compound & symmetry & theory & result \\
\hline
TaTcSi & P$\bar{6}$2m & r2SCAN & Bader partial charge averaged over Ta sites 1.23 e; Bader partial charge averaged over Tc sites -0.60 e; Bader partial charge averaged over Si sites -0.63 e \\
Rb$_3$PbF$_7$ & Cm & r2SCAN & Bader partial charge averaged over Rb sites 0.92 e; Bader partial charge averaged over Pb sites 2.49 e; Bader partial charge averaged over F sites -0.75 e \\